compound; method; remark; result
tetragonal AgInTe2(001) with a hexagonal YSi2(10-10) overlayer; r2SCAN+rVV10 with HSE06 band edges; this method failed a lab check: a barrier's change between two metals on one substrate; "Schottky barrier to the conduction band 0.40 eV; Schottky barrier to the valence band 0.40 eV"
Hf0.4Zr0.6O2/4H-SiC interface; r2SCAN with hybrid band edges; "a learned potential made the glass; this method failed a lab check: barrier for electrons"; CBO (Hf0.4Zr0.6O2 relative to 4H-SiC) 0.509 eV
Ni(001) on YF3(010) (β-YF3 type); r2SCAN+rVV10 with HSE06 band edges; -; Schottky barrier to the conduction band 3.60 eV
rhombohedral SbI3(10-11) with a hexagonal YSi2(10-11) overlayer; r2SCAN+rVV10 with HSE06 band edges; this method failed a lab check: a barrier's change between two metals on one substrate; "Schottky barrier to the conduction band 0.71 eV; Schottky barrier to the valence band 1.47 eV"